DFT (PBEsol) run on Cu₃NiHf₈ (P4/mmm, No. 123) finished: ΔEf = -0.2 eV/atom
HSE06 hybrid DFT run on WV2O6 (C2) (remark: not the ground state; doubtful: it includes the strain energy of another functional's geometry) finished: ΔEf = -2.3 eV/atom
PBEsol+D3(BJ) run on SnAuSb (P4̄3m, No. 215) (remark: doubtful: it includes the strain energy of another functional's geometry) finished: ΔEf = 0.0 eV/atom
MS1 run on Ru₈Ge (I4/mmm, No. 139) (remark: doubtful: it includes the strain energy of another functional's geometry) finished: ΔEf = 0.0 eV/atom
SevenNet-0 (machine-learned potential) run on Ba₂SrAs₂ (P3̄m1, No. 164) finished: ΔEf = -1.1 eV/atom
DFT-LDA run on vanadium dioxide (P2₁/c, No. 14) (remark: doubtful: it includes the strain energy of another functional's geometry) finished: ΔEf = -2.6 eV/atom; vs lab value: formation enthalpy -344 kcal/mol for V2O4 (298 K)
SCAN run on Mo3Pd2 (I4/mmm) (remark: doubtful: it includes the strain energy of another functional's geometry) finished: ΔEf = 0.1 eV/atom
vdW-DF2 run on Nb₂SiSe₂ (R3̄m, No. 166) (remark: doubtful: it includes the strain energy of another functional's geometry) finished: ΔEf = -0.5 eV/atom
mBEEF run on NbZrN (P4/nmm, No. 129) finished: ΔEf = -1.2 eV/atom
vdW-DF2 run on ZnIr₃V₂ (P4/mmm, No. 123) finished: ΔEf = -0.4 eV/atom
MACE-MPA-0 (machine-learned potential) run on CrV₁₀ (C2/m, No. 12) finished: ΔEf = 0.0 eV/atom
DFT-LDA run on ZnHg₂CdTe₄ (R3m, No. 160) (remark: doubtful: it includes the strain energy of another functional's geometry) finished: ΔEf = -0.1 eV/atom